Relaxed structures from a DFT study of Cr on Zr's site at the prismatic ⟨a⟩ edge dislocation in Zr (P63/mmc)

They can include metastable forms and reference structures, such as a clean host or a free molecule. Learned potentials proposed many of the starting structures, and made any amorphous part.

The defect in the dipole's cell (CrZr647, net moment 3.3 μB), relaxed in PBEsol with the first 424 atoms held:
648
Lattice="42.8226 0 0 1.4974 33.2304 0 0 0 10.2462" pbc="T T T"
Zr 32.232 1.549 0.002
Zr 25.672 1.623 0.001
Zr 28.947 1.563 0.002
Zr 35.514 1.585 0.002
Zr 22.397 1.718 0.001
Zr 38.797 1.658 0.001
Zr 19.105 1.843 0.001
Zr 27.325 4.314 0.002
Zr 30.59 4.271 0.002
Zr 33.858 4.281 0.002
Zr 37.131 4.336 0.002
Zr 24.057 4.397 0.002
Zr 40.414 4.427 0.001
Zr 20.778 4.509 0.001
Zr 17.471 4.646 0.001
Zr 28.981 7.032 0.002
Zr 32.212 7.011 0.002
Zr 35.45 7.041 0.002
Zr 25.745 7.098 0.002
Zr 38.702 7.116 0.001
Zr 22.488 7.199 0.002
Zr 41.988 7.227 0.001
Zr 19.185 7.325 0.002
Zr 2.51 7.369 0
Zr 5.886 7.537 -0.001
Zr 15.815 7.493 0.002
Zr 9.193 7.571 0
Zr 12.492 7.559 0
Zr 27.467 9.833 0.002
Zr 30.615 9.784 0.002
Zr 33.768 9.786 0.002
Zr 36.917 9.84 0.002
Zr 24.33 9.92 0.002
Zr 40.05 9.937 0.001
Zr 21.213 10.041 0.002
Zr 43.151 10.082 0
Zr 18.153 10.219 0.001
Zr 3.355 10.304 0
Zr 6.324 10.525 0
Zr 15.158 10.459 0
Zr 9.267 10.57 -0.001
Zr 12.204 10.558 0.001
Zr 29.077 12.608 0.002
Zr 32.178 12.577 0.002
Zr 35.278 12.61 0.002
Zr 25.98 12.685 0.002
Zr 38.373 12.695 0.002
Zr 22.896 12.801 0.002
Zr 41.447 12.831 0.001
Zr 1.659 13.036 0
Zr 19.847 12.976 0.001
Zr 4.687 13.236 0
Zr 16.818 13.181 0.001
Zr 7.727 13.33 0
Zr 10.751 13.344 0
Zr 13.777 13.309 0.001
Zr 30.638 15.406 0.002
Zr 33.693 15.406 0.002
Zr 27.572 15.465 0.002
Zr 36.757 15.468 0.002
Zr 24.507 15.57 0.001
Zr 39.818 15.588 0.002
Zr 21.46 15.733 0.001
Zr 42.86 15.772 0.001
Zr 18.414 15.911 0.001
Zr 3.085 15.954 0
Zr 15.351 16.044 0
Zr 32.156 18.249 0.002
Zr 26.093 18.335 0.001
Zr 29.136 18.255 0.001
Zr 35.175 18.259 0.002
Zr 38.214 18.342 0.002
Zr 23.054 18.491 0.001
Zr 41.251 18.511 0.001
Zr 19.999 18.65 0.001
Zr 27.659 21.09 0.001
Zr 30.646 21.107 0.002
Zr 33.649 21.113 0.002
Zr 36.638 21.099 0.002
Zr 24.653 21.218 0.001
Zr 39.639 21.227 0.002
Zr 21.606 21.376 0
Zr 26.25 23.966 0.001
Zr 29.192 23.987 0.002
Zr 32.144 23.988 0.002
Zr 35.098 23.994 0.003
Zr 38.037 23.979 0.003
Zr 23.232 24.093 0
Zr 25.383 26.79 0
Zr 28.746 26.793 0
Zr 32.094 26.797 0.001
Zr 35.438 26.797 0.002
Zr 38.808 26.79 0.002
Zr 22.065 26.892 0
Zr 27.112 29.431 0.001
Zr 30.425 29.421 0.002
Zr 33.754 29.421 0.002
Zr 37.078 29.42 0.001
Zr 23.828 29.511 0.001
Zr 28.782 32.109 0.001
Zr 32.086 32.084 0.002
Zr 35.396 32.091 0.002
Zr 38.689 32.14 0.002
Zr 25.501 32.178 0.001
Zr 22.217 32.285 0.001
Zr 27.29 0.741 2.563
Zr 30.582 0.717 2.563
Zr 33.878 0.727 2.563
Zr 24.01 0.812 2.562
Zr 37.167 0.782 2.563
Zr 20.722 0.927 2.562
Zr 28.945 3.427 2.563
Zr 32.221 3.416 2.563
Zr 35.497 3.45 2.563
Zr 25.674 3.481 2.563
Zr 38.778 3.525 2.563
Zr 22.4 3.577 2.563
Zr 42.074 3.641 2.563
Zr 19.111 3.702 2.562
Zr 15.829 3.793 2.562
Zr 30.59 6.118 2.563
Zr 33.822 6.127 2.563
Zr 24.126 6.227 2.563
Zr 27.36 6.154 2.563
Zr 37.06 6.177 2.563
Zr 20.871 6.325 2.563
Zr 40.314 6.259 2.563
Zr 0.78 6.364 2.562
Zr 4.149 6.444 2.561
Zr 10.855 6.436 2.562
Zr 14.204 6.439 2.563
Zr 17.565 6.43 2.563
Zr 32.183 8.837 2.564
Zr 25.886 8.916 2.563
Zr 29.029 8.854 2.564
Zr 35.339 8.866 2.564
Zr 38.481 8.937 2.563
Zr 22.765 9.011 2.563
Zr 41.598 9.038 2.562
Zr 19.672 9.122 2.563
Zr 1.852 9.156 2.561
Zr 7.788 9.242 2.561
Zr 10.742 9.245 2.56
Zr 13.693 9.245 2.559
Zr 4.849 9.253 2.56
Zr 16.643 9.253 2.563
Zr 27.494 11.63 2.563
Zr 30.61 11.58 2.564
Zr 33.733 11.583 2.563
Zr 36.851 11.641 2.563
Zr 24.39 11.719 2.563
Zr 39.957 11.738 2.563
Zr 21.299 11.835 2.563
Zr 43.042 11.869 2.562
Zr 3.256 12.031 2.561
Zr 18.245 11.991 2.562
Zr 6.252 12.135 2.561
Zr 9.245 12.12 2.561
Zr 12.247 12.128 2.562
Zr 15.234 12.129 2.562
Zr 32.161 14.324 2.564
Zr 25.983 14.445 2.563
Zr 29.068 14.361 2.563
Zr 35.254 14.362 2.564
Zr 38.341 14.453 2.564
Zr 22.905 14.56 2.562
Zr 41.419 14.58 2.563
Zr 19.847 14.716 2.562
Zr 1.649 14.751 2.562
Zr 4.686 14.91 2.562
Zr 16.806 14.877 2.562
Zr 13.764 14.97 2.562
Zr 30.622 17.101 2.563
Zr 33.682 17.101 2.564
Zr 27.554 17.172 2.563
Zr 36.75 17.173 2.564
Zr 24.488 17.296 2.563
Zr 39.817 17.304 2.563
Zr 21.44 17.472 2.562
Zr 42.862 17.494 2.562
Zr 18.396 17.64 2.562
Zr 29.122 19.912 2.563
Zr 32.146 19.887 2.563
Zr 35.17 19.91 2.563
Zr 26.08 20.024 2.562
Zr 38.212 20.021 2.564
Zr 23.052 20.226 2.562
Zr 41.238 20.234 2.563
Zr 20.008 20.408 2.561
Zr 27.732 22.744 2.562
Zr 30.681 22.669 2.563
Zr 33.617 22.665 2.564
Zr 36.563 22.726 2.563
Zr 24.744 22.982 2.562
Zr 39.538 22.972 2.564
Zr 21.695 23.168 2.561
Zr 27.134 25.717 2.561
Zr 30.45 25.669 2.563
Zr 33.748 25.666 2.564
Zr 37.06 25.709 2.564
Zr 23.76 25.888 2.561
Zr 28.781 28.512 2.563
Zr 32.09 28.497 2.563
Zr 35.4 28.51 2.563
Zr 25.473 28.568 2.562
Zr 38.716 28.563 2.563
Zr 22.161 28.705 2.562
Zr 30.427 31.237 2.563
Zr 33.737 31.235 2.563
Zr 27.125 31.271 2.563
Zr 37.046 31.26 2.563
Zr 23.836 31.37 2.562
Zr 32.232 1.549 5.125
Zr 25.672 1.623 5.125
Zr 28.947 1.563 5.125
Zr 35.515 1.585 5.125
Zr 22.397 1.718 5.124
Zr 38.797 1.658 5.125
Zr 19.105 1.843 5.124
Zr 27.325 4.314 5.125
Zr 30.59 4.271 5.125
Zr 33.857 4.28 5.125
Zr 37.131 4.336 5.125
Zr 24.057 4.397 5.125
Zr 40.414 4.427 5.124
Zr 20.778 4.509 5.124
Zr 17.471 4.646 5.124
Zr 28.981 7.032 5.125
Zr 32.212 7.011 5.125
Zr 35.45 7.041 5.125
Zr 25.745 7.098 5.125
Zr 38.702 7.116 5.125
Zr 22.489 7.199 5.125
Zr 41.988 7.227 5.124
Zr 19.185 7.325 5.125
Zr 2.51 7.369 5.123
Zr 5.886 7.537 5.122
Zr 15.815 7.493 5.125
Zr 9.193 7.571 5.123
Zr 12.492 7.559 5.123
Zr 27.467 9.833 5.125
Zr 30.615 9.784 5.125
Zr 33.768 9.786 5.125
Zr 36.917 9.84 5.125
Zr 24.33 9.92 5.125
Zr 40.05 9.937 5.124
Zr 21.213 10.041 5.125
Zr 43.151 10.082 5.123
Zr 18.153 10.219 5.124
Zr 3.355 10.304 5.123
Zr 6.324 10.525 5.123
Zr 15.158 10.459 5.123
Zr 9.267 10.57 5.123
Zr 12.204 10.558 5.124
Zr 29.077 12.608 5.125
Zr 32.178 12.577 5.125
Zr 35.278 12.609 5.125
Zr 25.98 12.685 5.125
Zr 38.373 12.694 5.125
Zr 22.896 12.801 5.125
Zr 41.447 12.831 5.124
Zr 1.659 13.036 5.123
Zr 19.847 12.975 5.125
Zr 4.687 13.236 5.123
Zr 16.818 13.181 5.124
Zr 7.727 13.33 5.123
Zr 10.75 13.344 5.123
Zr 13.776 13.309 5.124
Zr 30.638 15.406 5.125
Zr 33.693 15.406 5.125
Zr 27.572 15.465 5.125
Zr 36.757 15.468 5.125
Zr 24.507 15.57 5.124
Zr 39.818 15.588 5.125
Zr 21.46 15.733 5.124
Zr 42.86 15.772 5.124
Zr 18.414 15.911 5.124
Zr 3.085 15.954 5.123
Zr 15.351 16.044 5.124
Zr 32.156 18.248 5.125
Zr 26.093 18.335 5.124
Zr 29.136 18.255 5.125
Zr 35.175 18.259 5.125
Zr 38.214 18.342 5.125
Zr 23.054 18.491 5.124
Zr 41.251 18.511 5.124
Zr 19.999 18.65 5.124
Zr 27.658 21.09 5.124
Zr 30.646 21.107 5.125
Zr 33.649 21.112 5.125
Zr 36.638 21.099 5.125
Zr 24.653 21.218 5.124
Zr 39.639 21.227 5.125
Zr 21.606 21.376 5.123
Zr 26.25 23.966 5.124
Zr 29.192 23.987 5.125
Zr 32.144 23.988 5.126
Zr 35.098 23.993 5.126
Zr 38.036 23.979 5.126
Zr 23.232 24.093 5.123
Zr 25.383 26.79 5.123
Zr 28.746 26.793 5.123
Zr 32.094 26.797 5.125
Zr 35.438 26.797 5.125
Zr 38.808 26.79 5.125
Zr 22.065 26.892 5.123
Zr 27.111 29.431 5.124
Zr 30.425 29.421 5.125
Zr 33.754 29.421 5.125
Zr 37.078 29.42 5.124
Zr 23.828 29.511 5.124
Zr 28.782 32.109 5.125
Zr 32.086 32.084 5.125
Zr 35.396 32.091 5.125
Zr 38.689 32.14 5.125
Zr 25.501 32.178 5.124
Zr 22.217 32.285 5.124
Zr 27.29 0.741 7.686
Zr 30.582 0.717 7.686
Zr 33.878 0.727 7.686
Zr 24.01 0.812 7.685
Zr 37.167 0.782 7.686
Zr 20.722 0.927 7.685
Zr 28.945 3.427 7.686
Zr 32.221 3.416 7.686
Zr 35.497 3.45 7.686
Zr 25.674 3.481 7.686
Zr 38.778 3.526 7.686
Zr 22.4 3.577 7.686
Zr 42.074 3.641 7.686
Zr 19.111 3.702 7.685
Zr 15.829 3.793 7.685
Zr 30.59 6.118 7.686
Zr 33.822 6.127 7.686
Zr 24.126 6.227 7.686
Zr 27.36 6.154 7.686
Zr 37.06 6.177 7.686
Zr 20.871 6.325 7.686
Zr 40.314 6.259 7.686
Zr 0.78 6.364 7.685
Zr 4.149 6.444 7.684
Zr 10.855 6.436 7.685
Zr 14.203 6.439 7.686
Zr 17.565 6.43 7.686
Zr 32.183 8.837 7.687
Zr 25.886 8.916 7.686
Zr 29.029 8.854 7.687
Zr 35.339 8.866 7.687
Zr 38.481 8.937 7.686
Zr 22.765 9.011 7.686
Zr 41.598 9.038 7.685
Zr 19.672 9.122 7.686
Zr 1.852 9.156 7.684
Zr 7.788 9.242 7.684
Zr 10.742 9.245 7.683
Zr 13.693 9.245 7.682
Zr 4.849 9.253 7.683
Zr 16.643 9.253 7.686
Zr 27.495 11.63 7.686
Zr 30.61 11.58 7.687
Zr 33.733 11.583 7.687
Zr 36.851 11.641 7.686
Zr 24.39 11.719 7.686
Zr 39.957 11.738 7.686
Zr 21.299 11.835 7.686
Zr 43.042 11.869 7.685
Zr 3.256 12.031 7.684
Zr 18.245 11.991 7.685
Zr 6.252 12.135 7.684
Zr 9.245 12.12 7.684
Zr 12.247 12.129 7.685
Zr 15.234 12.129 7.685
Zr 32.161 14.324 7.687
Zr 25.983 14.445 7.686
Zr 29.068 14.36 7.687
Zr 35.254 14.362 7.687
Zr 38.341 14.453 7.687
Zr 22.905 14.56 7.686
Zr 41.419 14.58 7.686
Zr 19.847 14.716 7.685
Zr 1.649 14.751 7.685
Zr 4.686 14.91 7.685
Zr 16.806 14.877 7.685
Zr 13.764 14.969 7.685
Zr 30.622 17.101 7.686
Zr 33.682 17.101 7.687
Zr 27.554 17.172 7.686
Zr 36.75 17.173 7.687
Zr 24.488 17.296 7.686
Zr 39.817 17.304 7.686
Zr 21.44 17.472 7.685
Zr 42.862 17.494 7.685
Zr 18.396 17.64 7.685
Zr 29.122 19.912 7.686
Zr 32.146 19.887 7.686
Zr 35.17 19.909 7.687
Zr 26.08 20.024 7.685
Zr 38.212 20.021 7.687
Zr 23.052 20.226 7.685
Zr 41.238 20.234 7.686
Zr 20.008 20.408 7.684
Zr 27.732 22.744 7.686
Zr 30.681 22.669 7.686
Zr 33.617 22.665 7.686
Zr 36.563 22.726 7.686
Zr 24.745 22.982 7.685
Zr 39.538 22.973 7.687
Zr 21.695 23.168 7.684
Zr 27.134 25.717 7.684
Zr 30.45 25.669 7.686
Zr 33.748 25.666 7.687
Zr 37.06 25.709 7.687
Zr 23.76 25.888 7.684
Zr 28.781 28.512 7.686
Zr 32.09 28.497 7.686
Zr 35.4 28.51 7.686
Zr 25.473 28.568 7.685
Zr 38.716 28.563 7.686
Zr 22.161 28.705 7.685
Zr 30.427 31.237 7.686
Zr 33.737 31.235 7.686
Zr 27.125 31.271 7.686
Zr 37.046 31.26 7.686
Zr 23.836 31.37 7.685
Zr 42.099 1.768 0.001
Zr 2.604 1.894 0.001
Zr 15.813 1.949 0.001
Zr 5.904 1.976 0.001
Zr 9.201 1.996 0
Zr 12.505 1.981 0
Zr 0.899 4.546 0.001
Zr 4.234 4.68 0
Zr 7.544 4.728 0
Zr 10.85 4.733 0
Zr 14.157 4.709 0.001
Zr 6.153 16.077 0.001
Zr 9.221 16.135 0
Zr 12.283 16.125 0
Zr 1.486 18.679 0
Zr 4.57 18.807 0
Zr 16.923 18.773 0.001
Zr 7.654 18.88 0
Zr 10.747 18.907 0
Zr 13.834 18.869 0
Zr 42.685 21.389 0.001
Zr 2.953 21.516 0.001
Zr 18.52 21.497 0
Zr 6.071 21.623 0.001
Zr 15.417 21.592 0
Zr 9.181 21.652 0.001
Zr 12.292 21.664 0
Zr 41.049 24.1 0.002
Zr 1.315 24.211 0.001
Zr 20.144 24.205 0
Zr 4.435 24.308 0.001
Zr 17.027 24.301 0
Zr 7.578 24.403 0.001
Zr 10.735 24.427 0.001
Zr 13.891 24.369 0
Zr 42.173 26.888 0.002
Zr 2.641 26.99 0.001
Zr 18.798 26.992 0
Zr 5.906 27.053 0.001
Zr 9.113 27.104 0.001
Zr 12.309 27.093 0.002
Zr 15.553 27.07 0.001
Zr 40.378 29.476 0.001
Zr 20.538 29.637 0.001
Zr 43.691 29.614 0.001
Zr 4.162 29.722 0.001
Zr 17.264 29.739 0.001
Zr 7.474 29.772 0.001
Zr 10.685 29.798 0.002
Zr 13.994 29.798 0.001
Zr 41.983 32.233 0.002
Zr 2.479 32.368 0.001
Zr 5.789 32.442 0.001
Zr 18.93 32.405 0.001
Zr 9.065 32.509 0.001
Zr 12.343 32.491 0.001
Zr 15.648 32.484 0.001
Zr 5.793 28.916 2.55
Zr 12.36 28.963 2.549
Zr 40.464 0.886 2.563
Zr 0.959 1.021 2.562
Zr 17.438 1.04 2.562
Zr 4.261 1.089 2.561
Zr 7.548 1.124 2.567
Zr 10.847 1.129 2.561
Zr 14.158 1.117 2.562
Zr 2.571 3.766 2.563
Zr 5.871 3.804 2.563
Zr 9.19 3.801 2.563
Zr 12.513 3.803 2.562
Zr 7.513 6.432 2.563
Zr 7.721 14.977 2.562
Zr 10.741 14.984 2.562
Zr 3.086 17.674 2.562
Zr 6.146 17.778 2.562
Zr 9.209 17.827 2.562
Zr 12.266 17.821 2.562
Zr 15.33 17.759 2.562
Zr 1.462 20.435 2.564
Zr 16.924 20.537 2.562
Zr 4.542 20.57 2.562
Zr 7.631 20.623 2.559
Zr 10.733 20.647 2.56
Zr 13.826 20.629 2.56
Zr 42.581 23.183 2.563
Zr 2.874 23.323 2.565
Zr 18.581 23.297 2.562
Zr 6.016 23.426 2.572
Zr 9.151 23.435 2.551
Zr 15.442 23.394 2.564
Zr 12.289 23.464 2.568
Zr 40.45 25.893 2.564
Zr 20.445 26.016 2.561
Zr 43.79 26.026 2.561
Zr 4.252 26.138 2.565
Zr 17.178 26.119 2.559
Zr 7.524 26.228 2.607
Zr 10.672 26.25 2.615
Zr 13.931 26.198 2.565
Zr 42.051 28.705 2.563
Zr 2.516 28.825 2.561
Zr 18.881 28.819 2.562
Zr 9.077 28.904 2.604
Zr 15.622 28.908 2.56
Zr 40.349 31.346 2.563
Zr 20.542 31.496 2.562
Zr 43.666 31.489 2.562
Zr 4.135 31.595 2.56
Zr 7.435 31.63 2.568
Zr 17.269 31.598 2.561
Zr 10.697 31.654 2.57
Zr 14 31.666 2.56
Zr 42.099 1.768 5.124
Zr 2.606 1.891 5.124
Zr 15.811 1.949 5.124
Zr 5.902 1.962 5.124
Zr 9.202 1.98 5.123
Zr 12.501 1.976 5.123
Zr 0.899 4.546 5.124
Zr 4.235 4.677 5.123
Zr 7.544 4.72 5.123
Zr 10.848 4.73 5.123
Zr 14.156 4.708 5.124
Zr 6.153 16.08 5.123
Zr 9.221 16.139 5.123
Zr 12.282 16.128 5.123
Zr 1.488 18.681 5.123
Zr 4.572 18.812 5.123
Zr 16.921 18.774 5.124
Zr 7.656 18.888 5.123
Zr 10.745 18.914 5.123
Zr 13.833 18.874 5.123
Zr 42.689 21.392 5.125
Zr 2.964 21.525 5.124
Zr 18.516 21.499 5.123
Zr 6.082 21.629 5.123
Zr 15.407 21.599 5.123
Zr 9.18 21.668 5.124
Zr 12.285 21.668 5.123
Zr 41.05 24.099 5.125
Zr 1.321 24.217 5.124
Zr 20.143 24.205 5.123
Zr 4.455 24.332 5.123
Zr 17.021 24.307 5.123
Zr 7.639 24.427 5.125
Zr 10.687 24.431 5.124
Zr 13.869 24.385 5.124
Zr 42.175 26.886 5.125
Zr 2.635 26.994 5.125
Zr 18.796 26.991 5.123
Zr 5.906 27.098 5.123
Cr 9.102 27.108 5.126
Zr 12.307 27.138 5.125
Zr 15.559 27.072 5.124
Zr 40.379 29.476 5.124
Zr 20.536 29.636 5.124
Zr 43.693 29.616 5.124
Zr 4.161 29.72 5.124
Zr 7.441 29.714 5.124
Zr 10.714 29.732 5.125
Zr 17.261 29.741 5.124
Zr 13.989 29.795 5.124
Zr 41.984 32.233 5.125
Zr 2.48 32.366 5.124
Zr 5.785 32.434 5.124
Zr 18.928 32.405 5.124
Zr 9.063 32.465 5.123
Zr 12.346 32.482 5.124
Zr 15.646 32.481 5.124
Zr 7.524 26.23 7.641
Zr 10.671 26.251 7.63
Zr 9.078 28.904 7.643
Zr 40.464 0.886 7.686
Zr 0.959 1.021 7.685
Zr 17.438 1.04 7.685
Zr 4.261 1.089 7.687
Zr 7.548 1.124 7.68
Zr 10.847 1.129 7.686
Zr 14.158 1.117 7.685
Zr 2.571 3.766 7.685
Zr 5.871 3.804 7.684
Zr 9.19 3.801 7.684
Zr 12.513 3.803 7.684
Zr 7.513 6.432 7.683
Zr 7.721 14.977 7.685
Zr 10.741 14.984 7.684
Zr 3.087 17.674 7.684
Zr 6.146 17.778 7.684
Zr 9.209 17.827 7.685
Zr 12.266 17.821 7.685
Zr 15.33 17.759 7.684
Zr 1.462 20.435 7.684
Zr 16.925 20.537 7.683
Zr 4.542 20.57 7.685
Zr 7.631 20.623 7.688
Zr 10.734 20.646 7.687
Zr 13.826 20.628 7.686
Zr 42.581 23.183 7.686
Zr 2.873 23.323 7.682
Zr 18.581 23.297 7.684
Zr 6.015 23.426 7.675
Zr 9.152 23.434 7.696
Zr 15.442 23.394 7.681
Zr 12.289 23.464 7.679
Zr 40.45 25.894 7.687
Zr 20.445 26.016 7.684
Zr 43.79 26.026 7.688
Zr 4.253 26.138 7.683
Zr 17.178 26.119 7.687
Zr 13.932 26.198 7.681
Zr 42.051 28.705 7.686
Zr 2.516 28.825 7.688
Zr 18.881 28.819 7.685
Zr 5.793 28.916 7.698
Zr 15.622 28.908 7.686
Zr 12.361 28.963 7.699
Zr 40.349 31.347 7.686
Zr 20.542 31.496 7.685
Zr 43.666 31.489 7.686
Zr 4.135 31.594 7.688
Zr 7.435 31.63 7.678
Zr 17.269 31.598 7.686
Zr 10.697 31.654 7.677
Zr 14 31.667 7.687

The defect in the perfect supercell (CrZr255, net moment 3.4 μB), relaxed in PBEsol with the first 38 atoms held:
256
Lattice="25.4644 0 0 12.7322 22.0528 0 0 0 10.2462" pbc="T T T"
Zr 12.732 1.838 0
Zr 12.732 7.351 0
Zr 11.141 10.108 0
Zr 14.324 10.108 0
Zr 19.098 12.864 0
Zr 31.83 12.864 0
Zr 23.873 15.621 0
Zr 27.056 15.621 0
Zr 25.464 18.377 0
Zr 12.732 3.676 2.562
Zr 12.732 9.189 2.562
Zr 7.958 11.945 2.562
Zr 17.507 11.945 2.562
Zr 22.281 14.702 2.562
Zr 25.464 14.702 2.562
Zr 28.648 14.702 2.562
Zr 23.873 17.459 2.562
Zr 27.056 17.459 2.562
Zr 25.464 20.215 2.562
Zr 12.732 1.838 5.123
Zr 12.732 7.351 5.123
Zr 11.141 10.108 5.123
Zr 14.324 10.108 5.123
Zr 19.098 12.864 5.123
Zr 31.83 12.864 5.123
Zr 23.873 15.621 5.123
Zr 27.056 15.621 5.123
Zr 25.464 18.377 5.123
Zr 12.732 3.676 7.685
Zr 12.732 9.189 7.685
Zr 7.958 11.945 7.685
Zr 17.507 11.945 7.685
Zr 22.281 14.702 7.685
Zr 25.464 14.702 7.685
Zr 28.648 14.702 7.685
Zr 23.873 17.459 7.685
Zr 27.056 17.459 7.685
Zr 25.464 20.215 7.685
Zr 6.344 1.843 -0.001
Zr 9.537 1.838 0
Zr 15.928 1.839 0
Zr 19.122 1.844 0.001
Cr 25.466 1.839 0.001
Zr 3.129 1.87 -0.001
Zr 22.339 1.872 0.001
Zr 23.873 4.531 0
Zr 27.056 4.529 0.001
Zr 4.767 4.59 -0.001
Zr 7.954 4.595 0
Zr 11.14 4.593 0
Zr 14.326 4.593 0
Zr 17.513 4.596 0.001
Zr 20.699 4.591 0.001
Zr 6.365 7.347 0
Zr 19.101 7.348 0
Zr 22.289 7.329 0.001
Zr 25.465 7.319 0
Zr 28.64 7.329 0
Zr 9.548 7.35 0
Zr 15.917 7.351 0
Zr 7.956 10.108 0
Zr 17.51 10.108 0
Zr 20.697 10.097 0
Zr 23.875 10.096 0
Zr 27.055 10.096 0
Zr 30.233 10.097 0
Zr 9.549 12.867 0
Zr 12.733 12.866 0
Zr 15.917 12.867 0
Zr 22.283 12.861 0
Zr 25.465 12.861 0.001
Zr 28.647 12.862 0
Zr 11.145 15.625 0
Zr 14.322 15.625 0
Zr 17.501 15.632 0
Zr 20.688 15.623 0
Zr 30.243 15.624 0
Zr 33.43 15.632 0
Zr 12.734 18.387 0
Zr 15.9 18.395 0
Zr 19.089 18.385 0
Zr 22.278 18.379 0
Zr 28.652 18.38 0
Zr 31.842 18.386 0
Zr 35.031 18.395 0.001
Zr 20.679 21.139 0
Zr 23.87 21.135 0
Zr 27.06 21.135 0
Zr 30.252 21.14 0
Zr 17.48 21.15 -0.001
Zr 33.452 21.151 0
Zr 36.664 21.167 0.001
Zr 1.544 0.944 2.511
Zr 23.916 0.944 2.516
Zr 25.462 3.624 2.514
Zr 4.751 0.923 2.555
Zr 7.945 0.919 2.562
Zr 11.136 0.919 2.561
Zr 14.326 0.919 2.561
Zr 17.518 0.919 2.563
Zr 20.711 0.924 2.555
Zr 3.196 3.683 2.576
Zr 6.373 3.678 2.562
Zr 9.55 3.675 2.562
Zr 15.914 3.676 2.561
Zr 19.089 3.678 2.564
Zr 22.266 3.684 2.576
Zr 4.78 6.438 2.562
Zr 7.959 6.433 2.563
Zr 11.14 6.432 2.562
Zr 14.323 6.432 2.561
Zr 17.503 6.434 2.563
Zr 20.682 6.438 2.564
Zr 23.878 6.411 2.556
Zr 27.048 6.41 2.556
Zr 6.366 9.189 2.562
Zr 9.549 9.188 2.562
Zr 15.914 9.189 2.562
Zr 19.097 9.19 2.562
Zr 22.286 9.178 2.564
Zr 25.463 9.177 2.558
Zr 28.641 9.177 2.563
Zr 11.14 11.945 2.561
Zr 14.323 11.945 2.561
Zr 20.691 11.942 2.561
Zr 23.873 11.94 2.561
Zr 27.054 11.94 2.561
Zr 30.237 11.941 2.561
Zr 9.549 14.701 2.561
Zr 12.732 14.698 2.563
Zr 15.915 14.7 2.561
Zr 19.096 14.704 2.561
Zr 31.832 14.704 2.561
Zr 11.139 17.449 2.563
Zr 14.325 17.449 2.563
Zr 17.5 17.468 2.563
Zr 20.685 17.461 2.561
Zr 30.243 17.462 2.561
Zr 33.428 17.468 2.563
Zr 12.732 20.198 2.575
Zr 15.899 20.232 2.555
Zr 19.087 20.22 2.558
Zr 22.275 20.217 2.561
Zr 28.652 20.217 2.561
Zr 31.84 20.221 2.558
Zr 35.029 20.231 2.555
Zr 3.157 1.821 5.123
Zr 6.346 1.838 5.122
Zr 9.541 1.838 5.123
Zr 15.924 1.838 5.123
Zr 19.119 1.839 5.124
Zr 22.308 1.823 5.123
Zr 25.465 1.839 5.124
Zr 4.776 4.596 5.122
Zr 7.958 4.594 5.123
Zr 11.141 4.593 5.124
Zr 14.325 4.594 5.123
Zr 17.507 4.594 5.124
Zr 20.689 4.596 5.124
Zr 23.901 4.58 5.123
Zr 27.028 4.58 5.124
Zr 22.292 7.334 5.124
Zr 28.638 7.334 5.123
Zr 6.366 7.352 5.123
Zr 9.549 7.351 5.123
Zr 15.915 7.352 5.123
Zr 19.1 7.353 5.123
Zr 25.465 7.354 5.123
Zr 7.957 10.108 5.124
Zr 17.508 10.108 5.123
Zr 20.694 10.101 5.123
Zr 23.875 10.107 5.123
Zr 27.054 10.107 5.123
Zr 30.235 10.101 5.123
Zr 9.549 12.866 5.123
Zr 12.733 12.864 5.123
Zr 15.917 12.865 5.123
Zr 22.282 12.863 5.123
Zr 25.465 12.865 5.124
Zr 28.648 12.863 5.123
Zr 11.141 15.622 5.123
Zr 14.326 15.621 5.123
Zr 17.503 15.628 5.123
Zr 20.689 15.622 5.123
Zr 30.241 15.623 5.123
Zr 33.427 15.628 5.123
Zr 12.733 18.376 5.123
Zr 15.906 18.395 5.123
Zr 19.099 18.38 5.123
Zr 22.282 18.377 5.123
Zr 28.648 18.378 5.123
Zr 31.831 18.381 5.123
Zr 35.024 18.395 5.124
Zr 17.509 21.133 5.122
Zr 20.689 21.133 5.123
Zr 23.872 21.134 5.123
Zr 27.059 21.134 5.123
Zr 30.242 21.133 5.123
Zr 33.422 21.134 5.123
Zr 14.325 21.166 5.122
Zr 36.605 21.165 5.124
Zr 1.545 0.945 7.732
Zr 4.75 0.923 7.69
Zr 7.944 0.918 7.683
Zr 11.136 0.919 7.685
Zr 14.326 0.919 7.685
Zr 17.517 0.919 7.684
Zr 20.711 0.924 7.691
Zr 23.916 0.944 7.735
Zr 25.462 3.623 7.734
Zr 3.196 3.683 7.67
Zr 6.374 3.677 7.682
Zr 9.549 3.675 7.685
Zr 15.913 3.676 7.685
Zr 19.088 3.679 7.684
Zr 22.266 3.684 7.671
Zr 4.78 6.438 7.683
Zr 7.959 6.433 7.684
Zr 11.139 6.432 7.685
Zr 14.322 6.432 7.685
Zr 17.503 6.434 7.684
Zr 20.682 6.438 7.684
Zr 23.878 6.41 7.691
Zr 27.047 6.409 7.691
Zr 6.366 9.189 7.685
Zr 9.549 9.188 7.685
Zr 15.914 9.189 7.685
Zr 19.096 9.19 7.685
Zr 22.286 9.178 7.684
Zr 25.463 9.177 7.689
Zr 28.64 9.177 7.683
Zr 11.14 11.945 7.685
Zr 14.323 11.944 7.685
Zr 20.691 11.942 7.685
Zr 23.873 11.94 7.686
Zr 27.054 11.94 7.686
Zr 30.237 11.941 7.685
Zr 9.549 14.7 7.685
Zr 12.732 14.698 7.683
Zr 15.915 14.7 7.685
Zr 19.095 14.704 7.685
Zr 31.832 14.704 7.685
Zr 11.138 17.449 7.684
Zr 14.325 17.449 7.683
Zr 17.499 17.468 7.683
Zr 20.685 17.461 7.686
Zr 30.243 17.462 7.686
Zr 33.428 17.468 7.684
Zr 12.731 20.198 7.67
Zr 15.898 20.232 7.689
Zr 19.087 20.22 7.688
Zr 22.275 20.217 7.686
Zr 28.652 20.217 7.686
Zr 31.84 20.221 7.689
Zr 35.028 20.231 7.691
Zr 14.27 21.166 10.244
